Formula  System  Method  Remark  Change in the vacuum level from the unmodified surface, with potentials aligned deep in the slab [eV]
initially clean α-MoO3(010) surface after adsorption of 10.8 HF molecules per nm²  1.29 nm² cell  rev-vdW-DF2//r2SCAN+rVV10  a rebuilt layer, which a real surface needn't reach; the slab may be too thin  -0.66
Ge(111):H with one H on every top-layer Ge atom, plus 1.6 adsorbed H per nm²  1.25 nm² cell  r2SCAN+rVV10  a rebuilt layer, which a real surface needn't reach; this method missed its lab check on level shifts  0.12